formula	symmetry	case	functional	result
Ti3PdAl2	-	(100) film, about 10 Å thick ({110} on the underlying tetragonal axes), with Zn for the outermost Al	DFT (PBEsol)	⟨dNN⟩ 2.654 Å; height difference Δz between the highest and lowest atoms 7.649 Å; first-neighbor distance from a substitutional site to the film's host atoms 2.671 Å
(0 0 1)-oriented Au2NiLa surface	Cmcm, No. 63	15.0 Å thick	r2SCAN meta-GGA	⟨dNN⟩ 2.670 Å; geometric slab thickness excluding atomic radii 14.00 Å; minimum nearest-neighbour distance 2.587 Å
Pd2Te3	R-3	(11-20) surface, 10.6 Å film	r2SCAN meta-GGA	⟨dNN⟩ 2.671 Å; geometric slab thickness excluding atomic radii 9.387 Å; minimum nearest-neighbour distance 2.631 Å
(1 1 0)-oriented Ga3Co4Ge surface	P4/mmm, No. 123	10.0 Å thick	DFT (PBEsol)	⟨dNN⟩ 2.396 Å; geometric slab thickness excluding atomic radii 8.519 Å; minimum nearest-neighbour distance 2.304 Å
AsSeCl	P3m1	sheet, 2 layers	r2SCAN+D3(BJ)	⟨dNN⟩ 2.621 Å; height difference Δz between the highest and lowest atoms 9.226 Å; mean interlayer d-spacing 6.140 Å
(1 0 0)-oriented InLaO surface	P4/nmm, No. 129	6.1 Å thick	r2SCAN meta-GGA	⟨dNN⟩ 2.541 Å; geometric slab thickness excluding atomic radii 4.021 Å; minimum nearest-neighbour distance 2.273 Å
(1 0 0)-oriented Al5AuPtLa surface	Imm2, No. 44	8.3 Å thick	r2SCAN meta-GGA	⟨dNN⟩ 2.573 Å; geometric slab thickness excluding atomic radii 6.343 Å; minimum nearest-neighbour distance 2.392 Å
(0 0 1)-oriented Ni7Co2Fe3 surface	C2, No. 5	12.1 Å thick	DFT (PBEsol)	⟨dNN⟩ 2.426 Å; geometric slab thickness excluding atomic radii 10.02 Å; minimum nearest-neighbour distance 2.393 Å
(1 0 0)-oriented Pd3Co3Fe surface	Imm2, No. 44	5.3 Å thick	DFT (PBEsol)	⟨dNN⟩ 2.437 Å; geometric slab thickness excluding atomic radii 4.070 Å; minimum nearest-neighbour distance 2.364 Å
TiNiAl2	P4/mmm	(110) surface, 6.0 Å film	DFT (PBEsol)	⟨dNN⟩ 2.511 Å; geometric slab thickness excluding atomic radii 4.090 Å; minimum nearest-neighbour distance 2.386 Å
(0 0 1)-oriented Pd2PtLa2 surface	Immm, No. 71	4.0 Å thick	r2SCAN meta-GGA	⟨dNN⟩ 2.921 Å; geometric slab thickness excluding atomic radii 3.230 Å; minimum nearest-neighbour distance 2.853 Å
(1 0 0)-oriented Ga2InAs2Sb surface	I-4m2, No. 119	10.5 Å thick	r2SCAN meta-GGA	⟨dNN⟩ 2.526 Å; geometric slab thickness excluding atomic radii 9.086 Å; minimum nearest-neighbour distance 2.420 Å
(1 1 0)-oriented Al4AgNi3 surface	P4/mmm, No. 123	6.1 Å thick	r2SCAN meta-GGA	⟨dNN⟩ 2.477 Å; geometric slab thickness excluding atomic radii 4.249 Å; minimum nearest-neighbour distance 2.361 Å
(1 0 0)-oriented Bi2MgBa2 surface	Cmc2_1, No. 36	5.0 Å thick	HSE06 hybrid DFT	⟨dNN⟩ 3.064 Å; geometric slab thickness excluding atomic radii 7.465 Å; minimum nearest-neighbour distance 2.863 Å
(0 0 1)-oriented barium hexafluorostannate surface	Fm-3m, No. 225	9.1 Å thick	HSE06 hybrid DFT	⟨dNN⟩ 2.040 Å; geometric slab thickness excluding atomic radii 8.613 Å; minimum nearest-neighbour distance 1.914 Å
(10-10)-oriented GaRuMg2 surface	P6_3/mmc, No. 194	7.5 Å thick	r2SCAN meta-GGA	⟨dNN⟩ 2.542 Å; geometric slab thickness excluding atomic radii 5.995 Å; minimum nearest-neighbour distance 2.397 Å
In2PdSr2	-	(001)-oriented film, roughly 11 angstroms thick, using the ordered phase's crystallographic axes, outermost indium atoms replaced by tin	DFT (PBEsol)	⟨dNN⟩ 2.954 Å; height difference Δz between the highest and lowest atoms 8.440 Å; first-neighbor distance from a substitutional site to the film's host atoms 2.688 Å
(0 0 1)-oriented HfCu2S2Se surface	C2/m, No. 12	13.3 Å thick	HSE06 hybrid DFT	⟨dNN⟩ 2.349 Å; geometric slab thickness excluding atomic radii 12.25 Å; minimum nearest-neighbour distance 2.281 Å
(0 1 0)-oriented PtTa5 surface	Cmmm, No. 65	6.7 Å thick	r2SCAN meta-GGA	⟨dNN⟩ 2.759 Å; geometric slab thickness excluding atomic radii 4.408 Å; minimum nearest-neighbour distance 2.750 Å
(1 0 0)-oriented Ga2CuAsTe2 surface	I-4m2, No. 119	4.2 Å thick	r2SCAN meta-GGA	⟨dNN⟩ 2.453 Å; geometric slab thickness excluding atomic radii 3.957 Å; minimum nearest-neighbour distance 2.353 Å
(1 0 0)-oriented NiPt2Mg surface	I4/mmm, No. 139	7.8 Å thick	r2SCAN meta-GGA	⟨dNN⟩ 2.614 Å; geometric slab thickness excluding atomic radii 6.212 Å; minimum nearest-neighbour distance 2.568 Å
InCuAu	-	(001)-oriented film, roughly 14 angstroms thick, using the ordered phase's crystallographic axes, outermost indium atoms replaced by aluminum	DFT (PBEsol)	⟨dNN⟩ 2.647 Å; height difference Δz between the highest and lowest atoms 10.35 Å; first-neighbor distance from a substitutional site to the film's host atoms 2.608 Å
(1 0 1)-oriented Mo4BSi surface	P4/mcc, No. 124	3.7 Å thick	r2SCAN meta-GGA	⟨dNN⟩ 2.293 Å; geometric slab thickness excluding atomic radii 2.643 Å; minimum nearest-neighbour distance 1.906 Å
(1 1 0)-oriented CaBa3 surface	P4/mmm, No. 123	10.1 Å thick	r2SCAN meta-GGA	⟨dNN⟩ 4.108 Å; geometric slab thickness excluding atomic radii 7.251 Å; minimum nearest-neighbour distance 3.988 Å
(11-20)-oriented AlCdAsSe surface	R3m, No. 160	6.2 Å thick	HSE06 hybrid DFT	⟨dNN⟩ 2.451 Å; geometric slab thickness excluding atomic radii 4.568 Å; minimum nearest-neighbour distance 2.361 Å
MoTaSe4	Pm, No. 6	nanosheet, 3-layer stack	r2SCAN+D3(BJ)	⟨dNN⟩ 2.548 Å; height difference Δz between the highest and lowest atoms 16.10 Å; mean interlayer d-spacing 6.378 Å
(1 0 0)-oriented AgAuCa6 surface	I4/mmm, No. 139	7.8 Å thick	r2SCAN meta-GGA	⟨dNN⟩ 3.248 Å; geometric slab thickness excluding atomic radii 5.448 Å; minimum nearest-neighbour distance 2.956 Å
Y2C	Fd-3m	(001) surface, 10.2 Å film	r2SCAN meta-GGA	⟨dNN⟩ 2.424 Å; geometric slab thickness excluding atomic radii 7.819 Å; minimum nearest-neighbour distance 2.377 Å
(0 0 1)-oriented Pd3K2Te4 surface	Fmmm, No. 69	20.2 Å thick	HSE06 hybrid DFT	⟨dNN⟩ 2.877 Å; geometric slab thickness excluding atomic radii 17.64 Å; minimum nearest-neighbour distance 2.612 Å
Ba4SSe3	R-3m	(11-20) surface, 4.6 Å film	HSE06 hybrid DFT	⟨dNN⟩ 3.019 Å; geometric slab thickness excluding atomic radii 2.146 Å; minimum nearest-neighbour distance 2.932 Å
(0 1 0)-oriented NiPdCo4 surface	Amm2, No. 38	5.1 Å thick	DFT (PBEsol)	⟨dNN⟩ 2.353 Å; geometric slab thickness excluding atomic radii 3.992 Å; minimum nearest-neighbour distance 2.293 Å
(1 1 0)-oriented Mo4W3Ta4 surface	C2/m, No. 12	8.9 Å thick	r2SCAN meta-GGA	⟨dNN⟩ 2.653 Å; geometric slab thickness excluding atomic radii 8.028 Å; minimum nearest-neighbour distance 2.561 Å